DFT results

* AlN, germanium at the nitrogen position (Ge_N), charge +1, spin 1, about Cs symmetry, nucleus: Al with 3 N at 1.86 to 1.88 Å and 1 Ge at 2.28 Å, 2.28 Å from the atom with the most spin: PBEsol on HSE06 geometries (remark: the isotropic part lacks core polarization) isotropic component of the aluminum-27 hyperfine interaction 2.75 MHz, b(²⁷Al) = (A_∥ − A_iso)/2 3.31 MHz
* monoclinic HfO2 (P21/c, no. 14), sulfur at the oxygen position (S_O), in its lowest form at each charge: r²SCAN (remark: one charge would lose its carrier to a band; not checked against measurements) charge-state transition level (0/-1) referenced to the VBM 4.70 eV, dε(0/-1)/dP, referenced to the VBM 20 meV/GPa, pressure coefficient of E_C − ε(0/-1) -14 meV/GPa
* polar orthorhombic (Pca21) HfO2 with Ce on 6.25% of the cation sites, clamped to the polar phase's (111) plane at +3% biaxial strain, in its own lowest orientation, one quasi-random Hf30Ce2O64 cell: PBEsol (remark: not checked against measurements) energy difference from the polar Pca2_1 film, E − E_film(Pca2_1) 0.0 meV per formula unit
* zinc-blende GaAs (F-43m), H migration by the interstitial mechanism, path: the lowest for long-range travel, charge -1: HSE06 (remark: the same calculation in r2SCAN missed its lab check) ΔV_m (> 0 if the migration barrier rises under compression) -0.1 Å³, lowest slope of migration energy vs. tensile biaxial strain in the (001) plane among hop orientations -114 meV/%, maximum ∂E_m/∂ε_biax over orientations, (001) plane, tensile strain positive 58 meV/%, smallest signed change in migration barrier per unit tensile strain over all orientations, uniaxial stress along [110] -134 meV/%, highest change in migration barrier per unit tensile strain over all orientations, uniaxial stress along [110] 28 meV/%
* gaseous MoO(OMe)2⁻, anion of: dimethoxooxomolybdenum: ωB97M-V//ωB97X-D3(BJ) ground-state 2S + 1 value 2
* InGaZnO4 quenched into the amorphous state at 3 K ps⁻¹, 13 non-hydroxyl O atoms (those within 4 Å of the defect) at interstitial H (charge -1; as a hydroxyl; nearest metals Zn at 2.3 Å, Zn at 2.5 Å, In at 2.6 Å, In at 2.6 Å and Ga at 3.0 Å): r²SCAN (remark: not checked against measurements; a learned potential made the glass; it may ionize in a larger cell; metals trap two of the electrons, and in HSE06 such forms are almost never as stable as charge +1; without the cell's charged background, about 0.2 eV higher per unit of positive charge) mean initial-state ΔE_B(O 1s) relative to the same atoms with no defect -0.08 eV
* 4H-SiC (P63mc, no. 186), hydrogen–aluminum complex (H_i–Al_Si), 4H polytype, charge 0, Cs symmetry, atom: the defect's H, with 1 C and 1 Al as neighbours: r²SCAN Einstein wavenumber ν̃_E in the stiffest direction with the remaining atoms held fixed 2881 cm-1, second-highest vibrational wavenumber from the single-atom partial Hessian (all other atoms frozen) 1249 cm-1, Einstein wavenumber along the softest principal axis (all other atoms fixed) 634 cm-1
* antiparallel bilayer of CdI2-type PbCl2 on InSe midway between AbbA BaC and AbbA CbA stacking, sites lettered from the bottom, anions in capitals, strained to a common lattice: optB86b-vdW (remark: not checked against measurements; sensitive to the choice of valence shells) stacking energy relative to AbbA BaC 18.34 meV per unit cell, interlayer distance between facing atomic planes 3.101 Å
* ferroelectric LiTaO3 (R3c, no. 161), molybdenum at the lithium position (Mo_Li): HSE06 (remark: less sure for a partly filled d or f shell; an unsure finite-size correction; the host's gap is unsure) charge-state transition level (+5/+4) referenced to the VBM 2.31 eV, charge-state transition level (+5/+4) under the CBM 3.17 eV
* CH3C(CH2)C(CH3)CHO + O → CH3C(CH)C(CH3)CHO + OH reaction with all species adsorbed on Ru(10-15): rev-vdW-DF2 (remark: not checked against measurements) reaction energy with each species adsorbed separately 0.62 eV
* 2H-WS2, nitrogen at the sulfur position (N_S), with the pure elements as reservoirs: HSE06 (remark: not checked against measurements) midgap formation energy 1.42 eV, equilibrium charge state for a mid-gap Fermi level -1 e, defect formation energy of the 0 charge state for E_F at the valence band edge 1.90 eV, defect formation energy of the -1 charge state for E_F at the valence band edge 2.22 eV
* a-SiO2 with a surface OH coverage of 4.1 per nm², reaction [C2H3O2]* + Ru(tmm)(CO)3 → [C2H3O2]Ru(tmm)(CO)2* + CO (Ru(tmm)(CO)3 = tricarbonyl(trimethylenemethane)ruthenium) at a full inhibitor layer of acetic acid (bound by AcOH + OH* → C2H3O2* + H2O; 3.4 per nm²), less one molecule per cell,, 1.45 nm² cell: r2SCAN+rVV10 (remark: not checked against measurements; one patch of a glass that a learned potential made; the slab has a lower form) reaction energy with the products still adsorbed, referenced to the separated reactants 0.80 eV, overall energy change of reaction from isolated reactants to isolated products 0.98 eV
* gas-phase reaction SiHMe3 + HF → SiMe3F + H2: CCSD(T)//PBE0-D3(BJ) reaction enthalpy change, ΔH_rxn (298 K) -140.9 kJ mol⁻¹
* Al(iPr-amd)(CH3) adsorbed on Cu(111), iPr-amd: N,N'-diisopropylacetamidinate: rev-vdW-DF2 q_ads (Bader) 0.48 e, adsorption-induced work function change at a coverage of one adsorbate per 1.41 nm² -0.99 eV, highest harmonic vibrational frequency of the adsorbate 3057 cm-1
* gas-phase EI fragmentation pathway SiOBr + e⁻ → SiBr + O⁺ + 2e⁻: ωB97M-V//ωB97X-D3(BJ) (remark: not checked against measurements) 0 K thermochemical threshold energy 19.35 eV
* gas-phase reaction SiEt(NMe2)3 → SiH(NMe2)3 + C2H4: transition-state theory on PBE0-D3(BJ) (remark: not checked against measurements) common logarithm of the unimolecular rate coefficient in the high-pressure limit (s⁻¹), 200 °C -27.3, common logarithm of the unimolecular rate coefficient in the high-pressure limit (s⁻¹), 300 °C -20.4, common logarithm of the unimolecular rate coefficient in the high-pressure limit (s⁻¹), 400 °C -15.6
* BN (F-43m), antiphase boundary on (110), after sliding sideways from the ideal structure, with 10×10²⁰ free electrons per cm³: r²SCAN (remark: not checked against measurements) fault energy per unit area 6143 mJ/m²
* P substitution for Si at the (011) TB in MnP-type NiSi, one solute atom per 0.66 nm²: PBEsol (remark: not checked against measurements) E_seg at the most stable segregation site, relative to a substitutional site in bulk NiSi (negative if bound) -0.10 eV
* B2 NiAl (Pm-3m), Cr on Ni's site: PBEsol (remark: it may have changed its form; not checked against measurements) E_f(ε) − E_f(0) for biaxial strain ε = -2% in the (001) plane 28 meV
* gaseous GaBr3(NCMe)⁻, doublet, in loosely held pieces, anion of: (acetonitrile)tribromogallium: ωB97X-D3(BJ) net atomic charge of gallium in the Hirshfeld scheme 0.13 e, Hirshfeld atomic charge of each Br -0.34 e, Ga Hirshfeld spin population 0.64, Hirshfeld spin population ρ_spin of each Br 0.12
* an isolated pair of neutral N and Cl atoms, lowest electronic state found, positive if the Cl end is positive: scalar-relativistic r2SCAN electric dipole moment μ(r = 0.8 Å) 0.19 D, electric dipole moment μ(r = 0.9 Å) 0.64 D, electric dipole moment μ(r = 1 Å) 1.13 D, electric dipole moment μ(r = 1.1 Å) 1.52 D, electric dipole moment μ(r = 1.2 Å) 1.77 D, electric dipole moment μ(r = 1.3 Å) 1.83 D
* gaseous TiCl3(NEtMe)⁺, doublet, cation of: trichloro(ethylmethylamido)titanium: ωB97X-D3(BJ) (remark: the ion is at best metastable) Ti–Cl interatomic distance (central atom to ligand) 2.129 Å, Ti–N separation 2.032 Å, smallest Cl–Ti–Cl valence angle 113 °, largest angle subtended at Ti by two Cl atoms 114 °, minimum Cl-Ti-N angle 103 °, largest chlorine–titanium–nitrogen bond angle 107 °
* conversion of adsorbed Al(C2H5)3Cl and adsorbed RuCl(CO)3 into adsorbed Al(C2H5)2Cl and adsorbed Ru(C2H5)Cl(CO)3 on Al-terminated RuAl(100): rev-vdW-DF2 (remark: this method puts whole depositions too far uphill; a pose with a barely broken bond is lower) reaction energy with each species adsorbed separately 0.20 eV
* unmodified ZrO2(-111) in the monoclinic phase, ordered monolayer of the carboxylic acid C13H26O2 (R-COOH → RCOO* + H*, R = dodecyl, H* on a surface anion), 2.25 molecules per nm², 1 per cell: rev-vdW-DF2 (remark: this kind of calculation missed its lab check) monolayer thickness (top atom of the uncoated surface to top atom of the molecules, excluding H) 7.3 Å
* trigonal Te (P3121, no. 152), substitutional germanium atom (Ge_Te), with the pure elements as reservoirs: r2SCAN+rVV10 with HSE06 band edges (remark: an unsure finite-size correction; not checked against measurements) midgap formation energy 0.64 eV, equilibrium charge state for a mid-gap Fermi level -2 e
* amorphous-SiO2/β-Ga2O3(010) stack, Ga atom (bonded to 4 O at 1.83 to 1.87 Å; 5.4 Å into the β-Ga2O3 from the interface) in a stack: PBEsol ΔSCF on HSE06 geometries (remark: atoms' shifts narrowly missed their lab check; one small model of the interface) Ga 2p core-level shift relative to the mean binding energy inside the β-Ga2O3 -0.06 eV, initial-state part of the Ga 2p shift (relative to the mean line inside the β-Ga2O3) -0.06 eV, final-state (screening) part of the Ga 2p shift (relative to the mean line inside the β-Ga2O3) 0.00 eV
* Ge dangling bond back-bonded to three O atoms near the GeO2/Ge(001) interface, 3.7 Å into the amorphous GeO2 from interface 2, total charge 0, reaction: Ge• + HCl → Ge-Cl + H: HSE06 (remark: one path at one site in one model; the released atom ends up bonded, not free; an end point may not be fully relaxed; not checked against measurements) reaction energy from isolated reactants to isolated products 1.19 eV
* rupture of the Si–O linkage of SiF3-OSi(OH)3 (a molecular model of SiO2) in water on attack by HO2⁻ (whose O–O linkage stays intact), 3 further explicit waters, etchant at 1 mol/L, associative path: ωB97M-V/C-PCM//B3LYP-D4 (remark: this method missed its lab check; in ωB97M-V/SMD it lies below a neighboring minimum, so is no barrier from that side) G(TS2) − G(separated reactants) for H transfer at 25 °C -21.1 kJ mol⁻¹
* gas-phase dissociative ionization e⁻ + GaMePh → GaMe⁺ + Ph + 2 e⁻: ωB97M-V//ωB97X-D3(BJ) (remark: not checked against measurements) 0 K thermochemical threshold energy 9.63 eV
* CH2OH adsorbed on Rh(111) with an Cl precoverage of 6.0 nm⁻², 1.01 nm² cell: RPBE//rev-vdW-DF2 (remark: the same calculation in rev-vdW-DF2 missed its lab check on clean surfaces) reaction energy to form it from the gases CH4, H2O and H2 1.89 eV, change in adsorbate binding energy from the clean surface (positive = weakened, negative = strengthened) 0.14 eV
* RP-phase Sr5Ti4O13, (001) film at +3% biaxial strain, space group Cmc21, the ideal Ruddlesden-Popper cell's axes a ≤ b: PBEsol (remark: the same calculation in PBEsol on the r2SCAN+rVV10 structure missed its lab check) clamped-ion permittivity ε_∞,a 5.26, optical dielectric constant along the b axis 5.26, high-frequency dielectric constant along c 5.44
* a-Al2O3 with a surface OH coverage of 7.2 per nm², reaction [C3H4F3S]* + MoO2Cl2 → Cl* + [C3H4F3S]MoO2Cl at a full inhibitor layer of CF3C2H4SH (bound by CF3C2H4SH + OH* → C3H4SF3* + H2O; 2.7 per nm²), less one molecule per cell,, 1.11 nm² cell, gas at 10 Pa: transition-state theory on rev-vdW-DF2//r2SCAN+rVV10 (remark: not checked against measurements; an unconfirmed saddle; one patch of a glass that a learned potential made; other bonds change too; the slab has a lower form; with estimated vibrations) activation energy for reaction out of the adsorbed state from the Arrhenius equation at 400 °C 0.32 eV, log10[k(400 °C)/s⁻¹] for the adsorbed precursor state reacting 10.8, lg of the reactive collision probability at the surface at 400 °C 0.0